Calculated properties

Formula  Theory  Valence offset (film less substrate) [eV]  Conduction offset (film less substrate) [eV]
cubic KBr(100)/hexagonal MoTe2(0001) stack  r2SCAN+rVV10 with HSE06 band edges  -1.63  2.67
cubic NaCl(100)/tetragonal Ba2OTe(001) stack  r2SCAN+rVV10 with HSE06 band edges  -3.30  0.967
hexagonal PbI2(0001) [4H polytype]/rhombohedral CsICl2(01-12) stack, coincidence cell 2  r2SCAN+rVV10 with HSE06 band edges  0.203  -0.804
hexagonal InN(10-10)/orthorhombic InVO4(011) stack  r2SCAN+rVV10 with HSE06 band edges  3.07  -0.895
Pnma CaZrO3(010) on P63/mmc CuScO2(11-20)  r2SCAN+rVV10 with HSE06 band edges  -2.05  -0.0650
Pnma CaTiO3(010) on Pna21 CdP2(100)  r2SCAN+rVV10 with HSE06 band edges  -2.76  -0.949
Fm-3m CaO(100) on F-43m CdTe(110), fit 2  r2SCAN+rVV10 with HSE06 band edges  -0.831  3.19
I-42d ZnGeP2(100) on Pna21 CdP2(100)  r2SCAN+rVV10 with HSE06 band edges  0.230  -0.0201
TiO2(101) [I41/amd]/orthorhombic Sr2SnS4(010) stack, coincidence cell 2  r2SCAN+rVV10 with HSE06 band edges  -1.77  -1.76
cubic PbF2(111)/trigonal SnS2(0001) stack  r2SCAN+rVV10 with HSE06 band edges  0.192  3.34
rhombohedral CaCO3(21-34)/rhombohedral Y6WO12(10-11) stack, coincidence cell 2  r2SCAN+rVV10 with HSE06 band edges  0.0610  2.78
Fm-3m GeTe(100) on F-43m GaN(110)  r2SCAN+rVV10 with HSE06 band edges  2.18  -0.543
Pm-3m KMgF3(100) on I4/mmm Ca4P2O(001)  r2SCAN+rVV10 with HSE06 band edges  -6.00  1.76
orthorhombic SrSnO3(010)/monoclinic Li3TaO4(001) stack  r2SCAN+rVV10 with HSE06 band edges  0.349  -2.23
cubic BaF2(110)/orthorhombic Ta3N5(001) stack  r2SCAN+rVV10 with HSE06 band edges  -5.18  1.42
hexagonal BeO(10-10)/cubic ZnCr2O4(100) stack  r2SCAN+rVV10 with HSE06 band edges  -0.773  4.57
monoclinic Ga2O3(100)/cubic CdS(100) stack  r2SCAN+rVV10 with HSE06 band edges  -1.91  0.148
Fm-3m CaS(100) on Pnma CaSnO3(010)  r2SCAN+rVV10 with HSE06 band edges  1.68  0.868
hexagonal BeO(11-20)/cubic Ge(100) stack  r2SCAN+rVV10 with HSE06 band edges  -4.59  4.34
cubic CaO(100)/TiO2(112) [I41/amd] stack  r2SCAN+rVV10 with HSE06 band edges  2.60  4.32
cubic BaF2(110)/orthorhombic BaCeO3(001) stack  r2SCAN+rVV10 with HSE06 band edges  -2.13  2.80
Fm-3m MgO(100) on P3121 BaZnO2(01-12)  r2SCAN+rVV10 with HSE06 band edges  -0.383  2.33
tetragonal SnO(001)/cubic GaP(110) stack, coincidence cell 2  r2SCAN+rVV10 with HSE06 band edges  0.516  -1.45
Fm-3m BaS(100) on P4/nmm LaSF(001)  r2SCAN+rVV10 with HSE06 band edges  1.44  2.15
cubic CaS(100)/tetragonal Bi2OS2(001) stack  r2SCAN+rVV10 with HSE06 band edges  -0.497  1.96
tetragonal ZrO2(100)/orthorhombic Zn2SnO4(100) [spinel (110)] stack  r2SCAN+rVV10 with HSE06 band edges  -1.39  1.49
tetragonal MgF2(101)/tetragonal SnO2(100) stack, coincidence cell 3  r2SCAN+rVV10 with HSE06 band edges  -2.43  4.34
tetragonal SnO2(100)/monoclinic Ca3WO6(10-1) stack  r2SCAN+rVV10 with HSE06 band edges  0.498  -1.27
cubic LiF(100)/orthorhombic RuP2(101) stack  r2SCAN+rVV10 with HSE06 band edges  -4.14  6.66
P42/mnm NiF2(100) on Pmn21 Te2SO7(010)  r2SCAN+rVV10 with HSE06 band edges  0.662  1.83
rhombohedral NaScO2(0001)/hexagonal GaN(0001)A stack  r2SCAN+rVV10 with HSE06 band edges  -1.99  0.598
orthorhombic MgB7(001)/orthorhombic GeSe(001) stack  r2SCAN+rVV10 with HSE06 band edges  -0.686  0.135